Calculated properties

Within PBEsol, Mn₂Fe₂CoNi₃ in #99 (under 20 GPa) is found to have a largest local spin magnetic moment μ_spin of 2.080 μ_B. Within PET-OMat-S+D3(BJ) (machine-learned potential), ordered In₀.₇₅Ga₀.₂₅P₀.₇₅As₀.₂₅ in #25 (biaxially strained by +2.4% in the (001) plane) is found to have an energy relative to the unstrained structure of 7.452 meV atom⁻¹ and an average in-plane stress (tensile positive) of 1.976 GPa. PdNi3Al4 in P4/mmm was studied in optB88-vdW, where its calculated band gap equals 0.00 eV. ZrWNi in #74 (spin-paired calculation) was studied in r²SCAN, where its average volume per atom equals 16.2 Å³/atom. Within GW (G0W0 from PBE), ZnTe is found to have a calculated band gap of 2.07 eV. Measurements on it find a band gap of 2.3 eV (bulk). ordered Ta₁.₅Nb₀.₅O₅ in #25 (biaxially strained by +1.5% in the (001) plane) was studied in GLLB-SC, where its reciprocal of the direction-averaged inverse hole effective mass equals 2.162 m0. Within LDA+SOC, ordered Sn₀.₅Ge₀.₅ in #25 (remark: doubtful) is found to have an electronic density of states near the Fermi level (within about 0.2 eV) of 0.112 states/eV per atom. Within PBE, CoCuZn4Hg4 in Cmm2 (-2.4% uniaxial strain along [100]) is found to have a distance from Cu to its farthest first-shell neighbor of 2.790 Å and an average lateral strain of 0.841 %. ordered BeZnS₀.₅Te₁.₅ in #8 ((001) biaxial strain, ε_∥ = +3%, ε_⊥ = 0) was studied in AM05, where its energy relative to the unstrained structure equals 15.88 meV atom⁻¹ and its average in-plane stress (tensile positive) equals 3.484 GPa. Within PBE+D3(BJ), ordered NbS₀.₅Se₁.₅ in #187 (biaxially strained by +1% in the (0001) plane) is found to have an average volume per atom of 21.0 Å³/atom. Within PET-OMAD-S (machine-learned potential), Ta₆VC₇ in #71 is found to have a lowest optical-branch frequency at the BZ center (negative for an imaginary mode) of 66.36 cm-1. WMo₂VTe₈ in #6 was studied in LDA (remark: doubtful: it includes the strain energy of another functional's geometry), where its heat of formation equals -0.22 eV per atom. TaFe₂B₄ in #71 was studied in PBEsol, where its calculated density equals 9.512 g cm⁻³, its avg. NN distance r_NN equals 1.932 Å, its a-axis length equals 2.986 Å, its length of lattice vector b equals 3.142 Å, its lattice parameter c equals 12.50 Å and its average Ta-site bond length (12 nearest neighbors) equals 2.395 Å. ordered Si₀.₅Ge₀.₅ in #187 ((101̄0) biaxial strain, ε_∥ = -1.5%, ε_⊥ = 0) was studied in HSE06, where its calculated band gap equals 0.90 eV. Experiment gives Si0.5Ge0.5 (alloy, amorphous) an optical gap of 1.43 eV (film, hydrogenated a-Si,Ge:H, about 50 at.% Ge, magnetron sputtered, Tauc plot). Within PBEsol, Ge₂As₂STe₄ in #8 is found to have a heat of formation of -0.02 eV per atom. TiReSe₄ in #187 was studied in PBE+D3(BJ), where its average volume per atom equals 20.2 Å³/atom.